DFT results

compound, symmetry, experiment, theory, G-modulus [GPa], Young's modulus of elasticity [GPa], lateral contraction ratio ν, density [g/cc], bulk modulus [GPa], universal anisotropy index A^U
CaAl2Ge2, P6_3/mmc, -, r2SCAN, 35.8, 90.4, 0.26, 3.67, 62.5, 0.60
YMg4Ag, Pmma, -, r2SCAN, 19.8, 52.4, 0.32, 3.50, 49.5, 9.5
Zr4AgSi4, C2/m, -, r2SCAN, 93.2, 230, 0.24, 6.12, 145, 0.18
rock salt cadmium(II) telluride, -, "bulk modulus 68.7 GPa (6-coordinate, high-pressure phase); CdTe (F-43m): shear modulus 14 GPa (polycrystal, 298 K), Young's modulus 37.3 GPa, density 5.9 g/cm³ (298 K); CdTe (zincblende, F-43m): Poisson's ratio 0.41", r2SCAN+rVV10, 23.3, 61.5, 0.32, 7.22, 57.2, 0.32